Computed values

a single gas-phase pair of neutral C and Bi atoms (lowest electronic state found, classical scattering by the repulsive part of the potential, by centre-of-mass energy) was studied in scalar-relativistic PBE0 (remark: not checked against measurements), where its MTCS at 100 eV equals 3.13 Å², its MTCS at 300 eV equals 1.83 Å², its MTCS at 1000 eV equals 0.900 Å² and its MTCS at 3000 eV equals 0.415 Å². Within scalar-relativistic r2SCAN, a single gas-phase pair of neutral Mg and Tc atoms (lowest electronic state found, classical scattering by the repulsive part of the potential, by centre-of-mass energy) (remark: not checked against measurements) is found to have a MTCS at 100 eV of 3.61 Å², a MTCS at 300 eV of 2.09 Å², a MTCS at 1000 eV of 1.01 Å² and a MTCS at 3000 eV of 0.481 Å². a single gas-phase pair of neutral Be and O atoms (lowest electronic state found, classical scattering by the repulsive part of the potential, by centre-of-mass energy) was studied in scalar-relativistic Hartree-Fock (remark: not checked against measurements), where its MTCS at 100 eV equals 1.10 Å², its MTCS at 300 eV equals 0.463 Å², its MTCS at 1000 eV equals 0.160 Å² and its MTCS at 3000 eV equals 0.0495 Å². Within scalar-relativistic CCSD(T), a single gas-phase pair of neutral Se and Cs atoms (lowest electronic state found, classical scattering by the repulsive part of the potential, by centre-of-mass energy) (remark: not checked against measurements) is found to have a MTCS at 100 eV of 5.47 Å² and a MTCS at 300 eV of 3.33 Å². a single gas-phase pair of neutral As and Xe atoms (lowest electronic state found, classical scattering by the repulsive part of the potential, by centre-of-mass energy) was studied in scalar-relativistic CCSD(T) (remark: not checked against measurements), where its MTCS at 100 eV equals 5.24 Å² and its MTCS at 300 eV equals 3.19 Å². Within scalar-relativistic CCSD(T), an isolated pair of neutral Ag and Sb atoms (lowest electronic state found, classical scattering by the repulsive part of the potential, by centre-of-mass energy) (remark: not checked against measurements) is found to have a MTCS at 100 eV of 5.39 Å², a MTCS at 300 eV of 3.55 Å² and a MTCS at 1000 eV of 1.99 Å². Within scalar-relativistic CCSD(T), a single gas-phase pair of neutral Al and Sb atoms (lowest electronic state found, classical scattering by the repulsive part of the potential, by centre-of-mass energy) (remark: not checked against measurements; the basis may hold a barely bound electron too tightly) is found to have a MTCS at 3000 eV of 0.566 Å². Within scalar-relativistic MP2, a single gas-phase pair of neutral Cl and Ru atoms (lowest electronic state found, classical scattering by the repulsive part of the potential, by centre-of-mass energy) (remark: not checked against measurements) is found to have a MTCS at 100 eV of 3.70 Å², a MTCS at 300 eV of 2.35 Å², a MTCS at 1000 eV of 1.24 Å² and a MTCS at 3000 eV of 0.602 Å². Within scalar-relativistic CCSD(T), a single gas-phase pair of neutral Sc and Te atoms (lowest electronic state found, classical scattering by the repulsive part of the potential, by centre-of-mass energy) (remark: not checked against measurements) is found to have a MTCS at 100 eV of 4.88 Å², a MTCS at 300 eV of 2.91 Å², a MTCS at 1000 eV of 1.47 Å² and a MTCS at 3000 eV of 0.738 Å². a single gas-phase pair of neutral V and Pt atoms (lowest electronic state found, classical scattering by the repulsive part of the potential, by centre-of-mass energy) was studied in scalar-relativistic PBE0 (remark: not checked against measurements), where its MTCS at 100 eV equals 4.11 Å², its MTCS at 300 eV equals 2.70 Å², its MTCS at 1000 eV equals 1.56 Å² and its MTCS at 3000 eV equals 0.847 Å². a single gas-phase pair of neutral B and Co atoms (lowest electronic state found, classical scattering by the repulsive part of the potential, by centre-of-mass energy) was studied in scalar-relativistic LDA (remark: not checked against measurements), where its MTCS at 100 eV equals 1.67 Å², its MTCS at 300 eV equals 0.972 Å², its MTCS at 1000 eV equals 0.434 Å² and its MTCS at 3000 eV equals 0.176 Å². Within scalar-relativistic CCSD(T), a single gas-phase pair of neutral Ni and Cu atoms (lowest electronic state found, classical scattering by the repulsive part of the potential, by centre-of-mass energy) (remark: not checked against measurements; less sure, as one determinant describes the pair poorly) is found to have a MTCS at 100 eV of 3.37 Å². Within scalar-relativistic MP2, a single gas-phase pair of neutral Be and Cu atoms (lowest electronic state found, classical scattering by the repulsive part of the potential, by centre-of-mass energy) (remark: not checked against measurements) is found to have a MTCS at 100 eV of 1.70 Å², a MTCS at 300 eV of 0.919 Å², a MTCS at 1000 eV of 0.385 Å² and a MTCS at 3000 eV of 0.153 Å². an isolated pair of neutral Ar and In atoms (lowest electronic state found, classical scattering by the repulsive part of the potential, by centre-of-mass energy) was studied in scalar-relativistic MP2 (remark: not checked against measurements), where its MTCS at 100 eV equals 4.43 Å², its MTCS at 300 eV equals 2.59 Å², its MTCS at 1000 eV equals 1.36 Å² and its MTCS at 3000 eV equals 0.667 Å². a single gas-phase pair of neutral Ca and Ti atoms (lowest electronic state found, classical scattering by the repulsive part of the potential, by centre-of-mass energy) was studied in scalar-relativistic r2SCAN (remark: not checked against measurements), where its MTCS at 100 eV equals 3.35 Å², its MTCS at 300 eV equals 1.93 Å², its MTCS at 1000 eV equals 0.962 Å² and its MTCS at 3000 eV equals 0.443 Å². an isolated pair of neutral N and Mn atoms (lowest electronic state found, classical scattering by the repulsive part of the potential, by centre-of-mass energy) was studied in scalar-relativistic ωB97M-V (remark: not checked against measurements), where its MTCS at 100 eV equals 1.86 Å², its MTCS at 300 eV equals 1.12 Å², its MTCS at 1000 eV equals 0.539 Å² and its MTCS at 3000 eV equals 0.223 Å².